Calculated properties

r²SCAN gives Ba₃Sr₃AgZn₂ [P-62m, hexagonal] a volume of 40.8 Å³ per atom.
r²SCAN gives VFeB [Cmcm, orthorhombic] a volume of 9.9 Å³ per atom.
r²SCAN predicts that Rb2ZrTe3O12 [R-3m] has a volume of 15.2 Å³ per atom.
r²SCAN gives Y₄Pt₃Zn [Pmm2, orthorhombic] a volume of 22.4 Å³ per atom.
r²SCAN gives NiIrSi [F-43m, cubic] a volume of 13.4 Å³ per atom.
r²SCAN predicts that Zr₆MoTe₂ [P-62m, hexagonal] has a volume of 22.0 Å³ per atom.
r²SCAN predicts that Ga3Ge [Fm-3m] has a volume of 18.4 Å³ per atom.
r²SCAN gives ScCuAl2 [Cmcm] a volume of 16.3 Å³ per atom.
r2SCAN+rVV10 predicts that CsScSe₂ [R-3m, rhombohedral] has a volume of 28.7 Å³ per atom.
r²SCAN gives ScPt5Al2 [I4/mmm] a volume of 15.1 Å³ per atom.
r²SCAN gives Ti8Sn2Bi [C2/m] a volume of 18.7 Å³ per atom.
r²SCAN gives Fe4ZnGaC2 [P-6m2] a volume of 10.5 Å³ per atom.